Computed values

We ran r2SCAN ΔSCF on HSE06 geometries on an O atom (bonded to 2 Si at 1.65 to 1.66 Å with an angle of 142°; 1.7 Å from the defect's centre; 0.1 Å into the amorphous SiO2 from the Si/SiO2 interface at the channel's upper face) at a Si dangling bond (backed by two Si and one O) (charge 0; spin moment 1 μB; 0.4 Å into the Si from the Si/SiO2 interface at the channel's upper face) in a stack of HfO$_{2}$ on Si(001) with a nitrided SiO$_{2}$ interfacial layer (remark: atoms' shifts narrowly missed their lab check; one small model of the interface; the mean of any spin-split line) and found that its ΔE$_{B}$(O 1s) relative to the average inside the defect-free amorphous SiO$_{2}$ on the upper channel surface is -0.90 eV.
We ran r2SCAN ΔSCF on a pair made of a sodium atom occupying a zinc lattice site and interstitial hydrogen in wurtzite zinc monoxide (charge 0, atom: O with 3 Zn at 1.92 Å and 1 Na at 2.18 Å, 2.2 Å from the defect) (remark: such values missed their lab check) and found that its O 1s core-level shift (CLS) referenced to the ideal bulk crystal is -0.69 eV, its initial-state contribution to the O 1s core-level shift relative to the perfect crystal is -0.83 eV and its final-state contribution to the O 1s core-level shift relative to the perfect crystal is 0.14 eV.
When an O atom (bonded to 3 Al at 1.72 to 1.85 Å; 4.4 Å from the defect's centre; 5.1 Å into the amorphous Al2O3 from the interface at the Ga face (0001) of GaN) at an O vacancy (charge +2; 3.6 Å into the amorphous Al2O3 from the interface at the Ga face (0001) of GaN) in a stack of Al$_{2}$O$_{3}$-covered GaN(0001) is calculated with r2SCAN ΔSCF on HSE06 geometries (remark: atoms' shifts narrowly missed their lab check; one small model of the interface; the glass has partly ordered; includes a wider rearrangement of the stack), the ΔE$_{B}$(O 1s) referenced to the average line position inside the a-Al$_{2}$O$_{3}$ layer without the defect is 0.11 eV.
We ran RPBE ΔSCF on r2SCAN+rVV10 geometries on an O atom (bonded to C, and to Mo of the surface) of intact adsorbed tricarbonyl(2,3-dimethylbutadiene)ruthenium on O(2×1)/Mo(110) with threefold-hollow adsorption at θ_O = 0.5 (areal coverage of 0.89 per square nanometer) (remark: not checked against measurements; at best metastable, as a reacted form is lower) and found that its O 1s core-level shift relative to O bonded to C in gas-phase Ru(dmbd)(CO)$_{3}$, with the work function of the adsorbate-free surface added is -3.35 eV.
We ran r2SCAN ΔSCF on a pair made of an oxygen atom occupying an arsenic lattice site and an oxygen atom occupying an arsenic lattice site in zinc-blende gallium monoarsenide (space group F$\bar{4}$3m) (charge +2, atom: O with 3 Ga at 1.98 to 2.03 Å, part of the defect) (remark: such values missed their lab check; one k-point can split like atoms by about 0.3 eV) and found that its O 1s core-level binding energy shift relative to substitutional O on the As site in charge state +1 is 0.21 eV, its initial-state term of ΔE$_{B}$(O 1s) (reference: O on the As site, defect charge +1) is 0.14 eV and its core-hole screening contribution to the O 1s binding-energy shift with respect to substitutional O_As with charge +1 is 0.07 eV.
When an O atom (of a hydroxyl; neighbours Ga at 1.88 Å (which has 4 O), Zn at 2.28 Å (5 O), In at 2.31 Å (3 O); H at 1.021 Å; 1.02 Å from the defect) at interstitial H (charge -1; as a hydroxyl; nearest metals Ga at 2.3 Å, Ga at 2.5 Å, Zn at 2.8 Å, In at 2.9 Å and In at 3.0 Å) in a-InGaZnO$_{4}$ is calculated with r2SCAN ΔSCF (remark: a learned potential made the glass; it may ionize in a larger cell; metals trap two of the electrons, and in HSE06 such forms are almost never as stable as charge +1; includes a lasting rearrangement of the glass; without the cell's charged background, about 0.2 eV higher per unit of positive charge), the XPS chemical shift ΔE$_{b}$ of the O 1s level relative to its mean in the defect-free film is 1.08 eV.
We ran LAK ΔSCF on r2SCAN geometries on an O atom (of a hydroxyl; neighbours Zn at 1.95 Å (which has 5 O), Ga at 1.96 Å (5 O); H at 0.969 Å; 0.97 Å from the defect) at interstitial H (charge -1; as a hydroxyl; nearest metals Zn at 2.4 Å, Ga at 2.4 Å, Ga at 2.9 Å, Ga at 3.1 Å and Ga at 3.6 Å) in a-GaZnO (Ga:Zn = 5:1) (remark: a learned potential made the glass; metals trap two of the electrons, and in HSE06 such forms are almost never as stable as charge +1; includes a lasting rearrangement of the glass; without the cell's charged background, about 0.2 eV higher per unit of positive charge) and found that its XPS chemical shift ΔE$_{b}$ of the O 1s level relative to its mean in the defect-free film is 0.46 eV.
When interstitial O next to interstitial O in zinc-blende SiGe (space group F-43m) (an ordered alloy, charge 0, atom: O with 1 Si at 1.61 Å and 1 Ge at 1.82 Å, part of the defect) is calculated with HSE06 ΔSCF on r2SCAN geometries (remark: such values missed their lab check; one k-point can split like atoms by about 0.3 eV), the O 1s binding energy minus that of interstitial oxygen in charge state 0 is 0.22 eV.
When a pair made of a tin atom occupying a hafnium lattice site and a missing oxygen atom in monoclinic hafnium(IV) oxide (space group P2$_{1}$/c) (charge +2, on the O site with 3 Hf at 2.04 to 2.14 Å, atom: O with 3 Hf at 2.08 to 2.41 Å and 1 Sn at 2.13 Å, 2.1 Å from the defect) is calculated with HSE06 ΔSCF on r2SCAN geometries (remark: such values missed their lab check), the O 1s binding energy shift with respect to the corresponding site in the pristine bulk is 0.92 eV and the O 1s binding energy minus its site-averaged value in the defect-free lattice is 1.18 eV.
We ran r2SCAN ΔSCF on an O atom (neighbours Ga at 1.82 Å (which has 4 O), Ga at 1.87 Å (4 O), Zn at 2.01 Å (4 O); 2.41 Å from the defect) at interstitial H (charge -1; as H on metal; nearest metals Ga at 1.7 Å, Zn at 1.8 Å, Ga at 2.2 Å, Ga at 2.6 Å and In at 3.5 Å) in a-InGaZnO (In:Ga:Zn = 1:3:6) (remark: not checked against measurements; a learned potential made the glass; usually not the lowest form at this charge; without the cell's charged background, about 0.2 eV higher per unit of positive charge) and found that its XPS chemical shift ΔE$_{b}$ of the O 1s level relative to its mean in the defect-free film is 0.13 eV.
We ran PBEsol ΔSCF on HSE06 geometries on an O atom (bonded to 1 Al at 1.75 Å and 2 Hf at 2.08 to 2.13 Å; 2.1 Å from the defect's centre; 0.6 Å into the amorphous Al2O3 from the interface) at an O vacancy (charge +2; 1.9 Å into the amorphous Al2O3 from the interface) in a stack of amorphous HfO$_{2}$ film on amorphous Al$_{2}$O$_{3}$ (remark: atoms' shifts narrowly missed their lab check; one small model of the interface; includes a wider rearrangement of the stack) and found that its defect-induced shift in the O 1s binding energy of the same atom is 0.29 eV, its O 1s core-level shift in the initial-state approximation, with respect to the same atom in the absence of the defect is 0.32 eV and its final-state contribution to the O 1s core-level shift relative to the same atom without the defect is -0.03 eV.
We ran PBEsol ΔSCF on HSE06 geometries on an O atom (bonded to 2 Al at 1.77 to 1.79 Å and 2 In at 2.23 to 2.46 Å; 4.4 Å from the defect's centre; at the interface) at an O vacancy (charge +2; 1.2 Å into the amorphous Al2O3 from the interface) in a stack of amorphous-Al$_{2}$O$_{3}$/bixbyite-In$_{2}$O$_{3}$(001) stack (remark: atoms' shifts narrowly missed their lab check; one small model of the interface; not converged with the cell's size) and found that its defect-induced shift in the O 1s binding energy of the same atom is 1.58 eV and its O 1s core-level shift in the initial-state approximation, with respect to the same atom in the absence of the defect is 1.36 eV.
We ran HSE06 ΔSCF on r2SCAN geometries on an O atom (neighbours In at 2.19 Å (which has 5 O), In at 2.20 Å (5 O), In at 2.27 Å (5 O), In at 2.35 Å (5 O); 2.73 Å from the defect) at an O vacancy holding one H (charge +1; as H on metal; the missing O was bonded to 1 In, 1 Ga and 1 Zn; nearest metals Ga at 2.0 Å, Zn at 2.0 Å, In at 2.2 Å, In at 3.2 Å and In at 3.3 Å) in a-InGaZnO (In:Ga:Zn = 4:2:3) (remark: not checked against measurements; a learned potential made the glass; includes a lasting rearrangement of the glass; without the cell's charged background, about 0.2 eV higher per unit of positive charge) and found that its XPS chemical shift ΔE$_{b}$ of the O 1s level relative to its mean in the defect-free film is 0.32 eV.
We ran HSE06 ΔSCF on r2SCAN geometries on interstitial H next to interstitial O in HfZrO4 (space group Pc) (polar orthorhombic phase, Hf and Zr in alternate (001) planes, charge -1, on the O site with 2 Hf at 2.04 to 2.14 Å and 1 Zr at 2.17 Å, atom: O with 1 H at 0.98 Å, 1 Hf at 2.13 Å, 2 Zr at 2.24 to 2.34 Å and 5 O at 2.35 to 2.75 Å, part of the defect) (remark: such values missed their lab check) and found that its O 1s binding energy minus its site-averaged value in the defect-free lattice is 0.94 eV.
When an O atom (in C2H7OSi; bonded to H and Si; accepting an H bond from O, donating an H bond to O) of the adsorbed product of the step O-SiMe2(NMe2)* + H2O → O-SiMe2(OH)* + HNMe2 (earlier: SiMe2(NMe2)2 binds at O-H and loses NMe2 as HNMe2) on (101) surface of α-cristobalite SiO$_{2}$ with a single-silanol density of 4.9 nm⁻² (areal coverage of 0.61 per square nanometer) is calculated with HSE06 ΔSCF on r2SCAN+rVV10 geometries (remark: not checked against measurements; the product may have lower forms), the ΔE$_{B}$(O 1s) relative to O bound to 2 H in H$_{2}$O(g) is -1.86 eV.
When Sn on In's site next to interstitial O in bixbyite In2O3 (space group Ia-3) (charge +1, on the In site with 6 O at 2.13 to 2.23 Å, atom: O with 1 O at 1.49 Å, 1 Sn at 2.02 Å and 1 In at 2.22 Å, part of the defect) is calculated with PBEsol ΔSCF on r2SCAN geometries (remark: such values missed their lab check), the O 1s core-level shift (CLS) referenced to the ideal bulk crystal is 2.31 eV.